## β-Si$_{3}$N$_{4}$, C at the N position, charge -1, on the N site with 3 Si at 1.73 to 1.74 Å, atom: N with 3 Si at 1.71 to 1.75 Å, 2.8 Å from the defect
PBEsol ΔSCF on r²SCAN geometries results
remark: such values missed their lab check
core-level N 1s binding-energy shift (relative to the same site in the perfect crystal): -0.75 eV
core-level N 1s binding-energy shift (relative to the mean over N's sites in the perfect crystal): -1.04 eV

## α-cristobalite SiO$_{2}$(101) with 4.9 Q³ silanols/nm², N atom (in C2H9N2Si; bonded to H, N and Si) of the adsorbed product of the step O-SiMe2(NMe2)* + N2H4 → O-SiMe2(NHNH2)* + HNMe2 (earlier: SiMe2(NMe2)2 binds at O-H and loses NMe2 as HNMe2), adsorbed at a surface density of 0.61 × 10¹⁴ per cm²
r²SCAN ΔSCF on r²SCAN+rVV10 geometries results
remark: not checked against measurements; the product may have lower forms
core-level N 1s binding-energy shift (relative to N bonded to 2 H and N in gaseous N2H4): -0.96 eV
initial-state part of the N 1s shift (relative to N bonded to 2 H and N in gaseous N2H4): 0.54 eV
final-state (screening) part of the N 1s shift (relative to N bonded to 2 H and N in gaseous N2H4): -1.50 eV